r²SCAN on r²SCAN+rVV10 geometries predicts that a surface Si atom (bonded to 2 Si, and to O of the adsorbate; 0.5 Å below the adsorbate-free surface's top heavy atom) beside reacted N2O (split into N2 (with no bond to the surface) and O (on Si)) on bare Si(100), with buckled dimers (p(2×2)) (coverage 0.85 per nm²) (remark: other products may be lower; less sure, as electrons probably drifted into a level that the hole pulls down) has an atoms-in-molecules (AIM) charge on Si with the core vacancy present and its charge counted of 0.10 e.